1. terbium manganese silicide (TbMnSi2) (space group #63): r²SCAN B0 122 GPa
2. FeSbTe (space group #14): r²SCAN B0 71 GPa